1. pre-reaction complex of the gas-phase protolysis IrCl3 + CH3OH → Ir(CH3O)Cl2 + HCl, total spin 1: ωB97X-D3(BJ) Ir-Cl internuclear distance for the bond broken in going from reactants to products 2.26 angstrom, Mayer bond order of the reaction's scissile Ir–Cl bond 0.90, H-O internuclear distance for the bond broken in going from reactants to products 0.97 angstrom, Mayer bond order of the reaction's scissile H–O bond 0.92, separation of the iridium and oxygen atoms between which the reaction forms a bond 2.07 angstrom, Mayer bond order (MBO) of the Ir–O bond created during the reaction 0.42
2. the gas-phase ligand exchange Ir(acac)(CO)2 + SiH2Cl2 → IrCl(CO)2 + SiH2ClOC(CH3)(CHC(CH3)(O)), acac: acetylacetonate: ωB97X-D3(BJ) interatomic distance R(Ir-Cl) of the newly created bond in the first product 2.23 angstrom, Ir-Cl Mayer BO (bond formed, product 1) 0.98, q_Hirshfeld(Ir) in product 1 0.11 e, length of the newly formed Si–O bond in the second product 1.72 angstrom, Mayer bond order of the second product's new silicon–oxygen bond 1.38, Hirshfeld partial charge q(Si) in the second product 0.35 e
3. gaseous IrCl(PF3)2⁻, doublet, anion of: chlorobis(trifluorophosphine)iridium: ωB97X-D3(BJ) Ir–Cl interatomic distance 2.334 angstrom, Ir–P distance (center to ligand) 2.103 angstrom, θ_min(Cl–Ir–P) 132 degrees, widest angle at iridium between Ir–Cl and Ir–P bonds 135 degrees, P–Ir–P interatomic angle 93 degrees
4. the gas-phase protolysis IrCl3 + HI → IrCl2I + HCl: ωB97X-D3(BJ) reacting Ir-Cl bond length in reactant 1 2.18 angstrom, Mayer bond order of the reacting Ir-Cl bond in the first reactant 1.14, Hirshfeld charge of Ir in the first reactant 0.28 e, second reactant's reacting H–I bond length 1.61 angstrom, Mayer bond order of the reacting H-I bond in the second reactant 0.99
5. the gas-phase ligand exchange IrF6 + Al(CH3)2Cl → IrClF5 + Al(CH3)2F: ωB97X-D3(BJ) interatomic distance R(Ir-Cl) of the newly created bond in the first product 2.19 angstrom, Ir-Cl Mayer BO (bond formed, product 1) 1.17, q_Hirshfeld(Ir) in product 1 0.78 e, length of the newly formed Al–F bond in the second product 1.67 angstrom, Mayer bond order of the second product's new aluminum–fluorine bond 1.06, Hirshfeld partial charge q(Al) in the second product 0.65 e
6. gas-phase protolysis Ir(EtCp)(cod) + HCl → Ir(cod)Cl + EtCpH, EtCpH: 1-ethylcyclopentadiene, cod: 1,5-cyclooctadiene: ωB97X-D3(BJ) interatomic distance R(Ir-Cl) of the newly created bond in the first product 2.29 angstrom, Ir-Cl Mayer BO (bond formed, product 1) 0.84, q_Hirshfeld(Ir) in product 1 0.24 e, length of the newly formed H–C bond in the second product 1.11 angstrom, Mayer bond order of the second product's new hydrogen–carbon bond 0.92
7. the gas-phase protolysis Ir(MeCp)(cod) + HCl → Ir(cod)Cl + MeCpH, MeCpH: 1-methylcyclopentadiene, cod: 1,5-cyclooctadiene: ωB97X-D3(BJ) interatomic distance R(Ir-Cl) of the newly created bond in the first product 2.29 angstrom, Ir-Cl Mayer BO (bond formed, product 1) 0.84, q_Hirshfeld(Ir) in product 1 0.24 e, length of the newly formed H–C bond in the second product 1.11 angstrom, Mayer bond order of the second product's new hydrogen–carbon bond 0.92
8. IrCl(CO)3 + AlH3 → IrH(CO)3 + AlH2Cl (gas-phase ligand exchange): ωB97X-D3(BJ) reacting Ir-Cl bond length in reactant 1 2.33 angstrom, Mayer bond order of the reacting Ir-Cl bond in the first reactant 0.75, Hirshfeld charge of Ir in the first reactant 0.00 e, second reactant's reacting Al–H bond length 1.59 angstrom, Mayer bond order of the reacting Al-H bond in the second reactant 0.95, Hirshfeld (stockholder) charge of aluminum in the second reactant 0.49 e
9. gaseous IrCl(CO)⁻, doublet, anion of: carbonylchloroiridium: ωB97X-D3(BJ) Ir–Cl interatomic distance 2.342 angstrom, Ir–C interatomic distance 1.791 angstrom, C–Ir–Cl interatomic angle 180 degrees
10. gas-phase formation of Ir(SiH3)(CO)3 and HCl from IrCl(CO)3 and SiH4 by silylation: ωB97X-D3(BJ) reacting Ir-Cl bond length in reactant 1 2.33 angstrom, Mayer bond order of the reacting Ir-Cl bond in the first reactant 0.75, Hirshfeld charge of Ir in the first reactant 0.00 e, second reactant's reacting H–Si bond length 1.48 angstrom, Mayer bond order of the reacting H-Si bond in the second reactant 0.96
11. pre-reaction complex of the gas-phase protolysis IrCl3 + HI → IrCl2I + HCl, total spin 1: ωB97X-D3(BJ) Ir-Cl internuclear distance for the bond broken in going from reactants to products 2.25 angstrom, Mayer bond order of the reaction's scissile Ir–Cl bond 0.95, H-I internuclear distance for the bond broken in going from reactants to products 1.62 angstrom, Mayer bond order of the reaction's scissile H–I bond 0.95, separation of the iridium and iodine atoms between which the reaction forms a bond 2.60 angstrom, Mayer bond order (MBO) of the Ir–I bond created during the reaction 0.60
12. gaseous IrCl(CO)2⁺, doublet, cation of: dicarbonylchloroiridium: ωB97X-D3(BJ) Ir–Cl interatomic distance 2.179 angstrom, smallest iridium–carbon internuclear separation (central atom to ligand) 1.849 angstrom, max. central atom-ligand distance d(Ir-C) 1.962 angstrom, C–Ir–C interatomic angle 89 degrees, θ_min(C–Ir–Cl) 103 degrees, widest angle at iridium between Ir–C and Ir–Cl bonds 157 degrees
13. silylation intermediate (IrCl(CO)3 + SiH4 → Ir(SiH3)(CO)3 + HCl, gas phase), singlet, containing the reactant's Ir–Cl bond and the product's Ir–Si bond but no other reacting bond: ωB97X-D3(BJ) Ir-Cl internuclear distance for the bond broken in going from reactants to products 2.38 angstrom, Mayer bond order of the reaction's scissile Ir–Cl bond 0.69, H-Si internuclear distance for the bond broken in going from reactants to products 2.64 angstrom, Mayer bond order of the reaction's scissile H–Si bond 0.10, separation of the iridium and silicon atoms between which the reaction forms a bond 2.41 angstrom, Mayer bond order (MBO) of the Ir–Si bond created during the reaction 0.74
14. gas-phase ligand exchange Ir(C2H4)2Cp + AlCl3 → Ir(C2H4)2Cl + AlCpCl2: ωB97X-D3(BJ) interatomic distance R(Ir-Cl) of the newly created bond in the first product 2.28 angstrom, Ir-Cl Mayer BO (bond formed, product 1) 0.83, q_Hirshfeld(Ir) in product 1 0.27 e, length of the newly formed Al–C bond in the second product 2.19 angstrom, Mayer bond order of the second product's new aluminum–carbon bond 2.18, Hirshfeld partial charge q(Al) in the second product 0.46 e
15. gas-phase formation of Ir(SiH3)Cl2 and HCl from IrCl3 and SiH4 by silylation: ωB97X-D3(BJ) reacting Ir-Cl bond length in reactant 1 2.18 angstrom, Mayer bond order of the reacting Ir-Cl bond in the first reactant 1.14, Hirshfeld charge of Ir in the first reactant 0.28 e, second reactant's reacting H–Si bond length 1.48 angstrom, Mayer bond order of the reacting H-Si bond in the second reactant 0.96
16. abstraction IrCl3(g) + SiH3(g) → IrCl2(g) + SiH3Cl(g): ωB97X-D3(BJ) reacting Ir-Cl bond length in reactant 1 2.18 angstrom, Mayer bond order of the reacting Ir-Cl bond in the first reactant 1.14, Hirshfeld charge of Ir in the first reactant 0.28 e
17. the gas-phase protolysis Ir(acac)3 + HCl → Ir(acac)2Cl + Hacac, Hacac: acetylacetone (enol), acac: acetylacetonate: ωB97X-D3(BJ) interatomic distance R(Ir-Cl) of the newly created bond in the first product 2.24 angstrom, Ir-Cl Mayer BO (bond formed, product 1) 1.01, q_Hirshfeld(Ir) in product 1 0.38 e, length of the newly formed H–O bond in the second product 1.01 angstrom, Mayer bond order of the second product's new hydrogen–oxygen bond 0.86
18. Ir(C2H5)Cl2···Zn(C2H5)Cl product complex formed by gas-phase ligand exchange between IrCl3 and Zn(C2H5)2, total spin 1: ωB97X-D3(BJ) Ir-Cl internuclear distance for the bond broken in going from reactants to products 2.45 angstrom, Mayer bond order of the reaction's scissile Ir–Cl bond 0.46, Zn-C internuclear distance for the bond broken in going from reactants to products 4.95 angstrom, Mayer bond order of the reaction's scissile Zn–C bond 0.00, separation of the iridium and carbon atoms between which the reaction forms a bond 2.03 angstrom, Mayer bond order (MBO) of the Ir–C bond created during the reaction 0.99